Computed values

ZnSc2GeN4 [Pm]
functional: LMBJ
remark: doubtful
direction-averaged hole mass m_h (harmonic mean): 2.781 m_e

cadmium titanium oxide Cd6TiO8 [Fm-3m]
functional: DFT (PBEsol)
remark: without LO-TO splitting
highest phonon wavenumber at q = 0 (without LO–TO splitting): 563 cm-1

Ba-Au-Ga compound Ba2Au3Ga [Pmm2]
functional: r2SCAN meta-GGA
lowest optical-branch frequency at the BZ center (negative for an imaginary mode): 47.49 cm-1

Re2S2SeTe [P3m1]
functional: LAK
remark: doubtful: it includes the strain energy of another functional's geometry
ΔH_f: 0.02 eV atom⁻¹